First-principles data

V_O–N complex near the a-SiO2/a-InGaZnO4 interface (z = 1.6 Å into amorphous SiO2, with z = 0 at interface 1) was studied in r2SCAN (remark: one site in one model; not checked against measurements), where its passivation reaction energy (negative if exothermic) exchanging atoms with N2 molecules (Fermi level at mid-gap of amorphous InGaZnO4) equals 1.93 eV and its passivation reaction energy (negative if exothermic) from NH3, releasing 3/2 H2 (Fermi level at mid-gap of amorphous InGaZnO4) equals 2.92 eV.
Within r²SCAN-D4//ωB97X-D3(BJ), the gas-phase dissociation Ga(Me-amd) → Ga + Me-amd (Me-amd: N,N'-dimethylacetamidinato) (remark: not checked against measurements) is found to have a bond dissociation energy at 0 K of 3.53 eV.
Within HSE06-D3(BJ)//r²SCAN+rVV10, the reaction SiH2* → SiH* + H* (decomposition of an adsorbed fragment; the group's H moves to a surface Si atom that is two bonds from its site) bridging the two atoms of one dimer (Si and Si) on otherwise clean Si(001)-2×1, strained by +1.5% in its plane (2.44 nm² cell) (remark: not checked against measurements; the path was followed in a higher electronic state) is found to have a reaction energy of 0.13 eV.
the gas-phase dissociation ZrCl(NH2)2⁻ → Zr(NH2)2⁻ + Cl was studied in ωB97M-V//ωB97X-D3(BJ) (remark: not checked against measurements), where its dissociation energy at 0 K equals 5.46 eV.